First-principles data

crystal; space group; case; theory; remark; result
tetragonal Rh-Pt compound Rh3Pt; I4/mmm, tetragonal; -; rev-vdW-DF2; -; "electronic density of states near the Fermi level (within about 0.2 eV) 1.544 states/eV per atom; mean Fermi velocity ⟨vF⟩ 4.114 10⁵ m/s"
tetragonal AsOSe; I4/mmm, tetragonal; -; rMGGAC; -; electronic density of states near the Fermi level (within about 0.2 eV) 0.057 states/eV per atom
orthorhombic Y-Rh-Ag-Al compound Y2RhAgAl4; Amm2, orthorhombic; -; AM05; -; electronic density of states near the Fermi level (within about 0.2 eV) 0.537 states/eV per atom
La3In2; Immm; -; HSEsol+SOC; -; electronic density of states near the Fermi level (within about 0.2 eV) 0.615 states/eV per atom
tetragonal molybdenum digermanide; -; +0.8% [001] uniaxial strain; r2SCAN; -; "electronic density of states near the Fermi level (within about 0.2 eV) 0.174 states/eV per atom; mean Fermi velocity ⟨vF⟩ 4.169 10⁵ m/s; strain energy 1.085 meV atom⁻¹; uniaxial normal stress (compression negative) 2.629 GPa"
Ta3Sb; Pm-3n; -; r2SCAN; -; electronic density of states near the Fermi level (within about 0.2 eV) 0.372 states/eV per atom
hexagonal ordered W0.6Mo0.4C; P-6m2, hexagonal; -; optB86b-vdW; -; electronic density of states near the Fermi level (within about 0.2 eV) 0.178 states/eV per atom
tetragonal platinum ruthenium nickel silicide (PtRuNi2Si2); P4mm, tetragonal; -; HSE06; -; "electronic density of states near the Fermi level (within about 0.2 eV) 0.276 states/eV per atom; VRH shear modulus G 69.44 GPa; Young's modulus E in the Hill approximation 190.4 GPa; stiffness matrix element C11 277.1 GPa; stiffness matrix element C12 240.8 GPa; stiffness matrix element C13 200.5 GPa"
VCrB2; Amm2; at 2.5 GPa; optB86b-vdW; -; "electronic density of states near the Fermi level (within about 0.2 eV) 0.561 states/eV per atom; mean Fermi velocity ⟨vF⟩ 3.442 10⁵ m/s"
NbPt2; Immm; +4.5% shear strain between [100] and [001]; BEEF-vdW; -; "electronic density of states near the Fermi level (within about 0.2 eV) 0.599 states/eV per atom; mean Fermi velocity ⟨vF⟩ 5.784 10⁵ m/s; strain energy 7.432 meV atom⁻¹; shearing stress 3.224 GPa"
trigonal Au-Cu-In compound AuCu4In; P3m1, trigonal; -; AM05; doubtful; electronic density of states near the Fermi level (within about 0.2 eV) 0.275 states/eV per atom
RhAl3; P63/mmc; -; MS-B86bl; -; electronic density of states near the Fermi level (within about 0.2 eV) 0.209 states/eV per atom